Computed values

formula & space group & system & theory & result \\
\hline
Pr₂ZnGe₄ & Pnma, no. 62 & wavelength: 633, thickness: 10 & PBEsol & volume-normalized absorption cross-section of a small spherical particle in water, averaged over λ = 400–700 nm 12.8 μm² per μm³; volume-normalized absorption cross-section of a small spherical particle in water, averaged over λ = 700–1350 nm 4.0 μm² per μm³; average interband ε2 from 800 to 2500 nm 48.7 \\
Ni2Rh2Ir & C2/m & wavelength: 633, thickness: 10 & r2SCAN & volume-normalized absorption cross-section of a small spherical particle in water, averaged over λ = 400–700 nm 7.3 μm² per μm³; volume-normalized absorption cross-section of a small spherical particle in water, averaged over λ = 700–1350 nm 1.7 μm² per μm³; average interband ε2 from 800 to 2500 nm 102.0 \\
AcTe₃ & Cmcm, no. 63 & wavelength: 633, thickness: 10 & r2SCAN+rVV10 & volume-normalized absorption cross-section of a small spherical particle in water, averaged over λ = 400–700 nm 33.0 μm² per μm³; volume-normalized absorption cross-section of a small spherical particle in water, averaged over λ = 700–1350 nm 1.8 μm² per μm³; average interband ε2 from 800 to 2500 nm 10.4 \\
2H-NbSe2 & P63/mmc & - & r2SCAN & volume-normalized absorption cross-section of a small spherical particle in water, averaged over λ = 400–700 nm 7.6 μm² per μm³ \\
Ca₄ZrN₃ & P2₁/m, no. 11 & wavelength: 633, thickness: 10 & r2SCAN & volume-normalized absorption cross-section of a small spherical particle in water, averaged over λ = 400–700 nm 15.2 μm² per μm³; volume-normalized absorption cross-section of a small spherical particle in water, averaged over λ = 700–1350 nm 13.4 μm² per μm³; average interband ε2 from 800 to 2500 nm 5.6 \\
Pd₈SiS & P4̄, no. 81 & wavelength: 633, thickness: 10 & PBEsol & volume-normalized absorption cross-section of a small spherical particle in water, averaged over λ = 400–700 nm 19.3 μm² per μm³; volume-normalized absorption cross-section of a small spherical particle in water, averaged over λ = 700–1350 nm 4.6 μm² per μm³; average interband ε2 from 800 to 2500 nm 48.3 \\
ordered ScTe₀.₅S₀.₅ & R3m, no. 160 & - & r2SCAN & volume-normalized absorption cross-section of a small spherical particle in water, averaged over λ = 400–700 nm 19.8 μm² per μm³ \\
Ca₅Sm₂Rh & R3̄m, no. 166 & wavelength: 633, thickness: 10 & PBEsol & volume-normalized absorption cross-section of a small spherical particle in water, averaged over λ = 400–700 nm 36.0 μm² per μm³; volume-normalized absorption cross-section of a small spherical particle in water, averaged over λ = 700–1350 nm 7.7 μm² per μm³; average interband ε2 from 800 to 2500 nm 24.7 \\
Ca₈MgNiPtCd & Imm2, no. 44 & wavelength: 633, thickness: 10 & r2SCAN & volume-normalized absorption cross-section of a small spherical particle in water, averaged over λ = 400–700 nm 44.6 μm² per μm³; volume-normalized absorption cross-section of a small spherical particle in water, averaged over λ = 700–1350 nm 6.5 μm² per μm³; average interband ε2 from 800 to 2500 nm 31.5 \\
ζ-Mn2N & Pbcn & - & r2SCAN & volume-normalized absorption cross-section of a small spherical particle in water, averaged over λ = 400–700 nm 16.0 μm² per μm³ \\
Ba₆NiIn₂ & P6̄2m, no. 189 & wavelength: 633, thickness: 10 & PBEsol & volume-normalized absorption cross-section of a small spherical particle in water, averaged over λ = 400–700 nm 27.9 μm² per μm³; volume-normalized absorption cross-section of a small spherical particle in water, averaged over λ = 700–1350 nm 6.5 μm² per μm³; average interband ε2 from 800 to 2500 nm 34.0 \\
SrNd₃Te₄ & Pm3̄m, no. 221 & wavelength: 633, thickness: 10 & PBEsol & volume-normalized absorption cross-section of a small spherical particle in water, averaged over λ = 400–700 nm 10.3 μm² per μm³; volume-normalized absorption cross-section of a small spherical particle in water, averaged over λ = 700–1350 nm 25.6 μm² per μm³; average interband ε2 from 800 to 2500 nm 2.9 \\
PbBi6S4 & R-3m & - & r2SCAN & volume-normalized absorption cross-section of a small spherical particle in water, averaged over λ = 400–700 nm 6.2 μm² per μm³ \\
Ta₂Zn₃Al₁₄Ge & R3̄m, no. 166 & - & r2SCAN & volume-normalized absorption cross-section of a small spherical particle in water, averaged over λ = 400–700 nm 6.2 μm² per μm³ \\
Bi₈Te & Pnma, no. 62 & wavelength: 633, thickness: 10 & r2SCAN+rVV10 & volume-normalized absorption cross-section of a small spherical particle in water, averaged over λ = 400–700 nm 7.1 μm² per μm³; volume-normalized absorption cross-section of a small spherical particle in water, averaged over λ = 700–1350 nm 1.7 μm² per μm³; average interband ε2 from 800 to 2500 nm 71.4 \\
Mn₄SbTe₄ & I4̄, no. 82 & wavelength: 633, thickness: 10 & r2SCAN & volume-normalized absorption cross-section of a small spherical particle in water, averaged over λ = 400–700 nm 11.9 μm² per μm³; volume-normalized absorption cross-section of a small spherical particle in water, averaged over λ = 700–1350 nm 21.9 μm² per μm³; average interband ε2 from 800 to 2500 nm 20.0 \\
Mn₃SbTe₂ & Cm, no. 8 & wavelength: 633, thickness: 10 & r2SCAN & volume-normalized absorption cross-section of a small spherical particle in water, averaged over λ = 400–700 nm 9.8 μm² per μm³; volume-normalized absorption cross-section of a small spherical particle in water, averaged over λ = 700–1350 nm 5.1 μm² per μm³; average interband ε2 from 800 to 2500 nm 3.5 \\
Zr₆AsS₄ & C2/m, no. 12 & wavelength: 633, thickness: 10 & r2SCAN & volume-normalized absorption cross-section of a small spherical particle in water, averaged over λ = 400–700 nm 18.1 μm² per μm³; volume-normalized absorption cross-section of a small spherical particle in water, averaged over λ = 700–1350 nm 5.5 μm² per μm³; average interband ε2 from 800 to 2500 nm 37.0 \\